{"formula": "Cu", "sg": "Fm-3m, #225", "case": "ordered alloy with Ag substituting for 1 of 16 Cu atoms, Cu15Ag (charge state 0, space group Im-3m)", "xc": "DFT-r2SCAN", "mean a-axis lattice parameter in terms of the host cell [angstrom]": 3.614}
{"formula": "Ru", "sg": "P63/mmc, #194", "case": "ordered alloy with Ir substituting for 1 of 16 Ru atoms, P-6m2 Ru15Ir simulation cell, zero net charge", "xc": "DFT-r2SCAN", "mean a-axis lattice parameter in terms of the host cell [angstrom]": 2.705, "mean c lattice constant per host cell [angstrom]": 4.268}